PET-OMat-S (machine-learned potential) run on Cu4 Pd3 Zr1 [Im-3m, no. 229] (remark: doubtful: the cell and its end members may not have kept one structure) finished: ΔH_mix relative to CuZr (Pm-3m) and CuPd (Pm-3m) = -22.12 meV atom⁻¹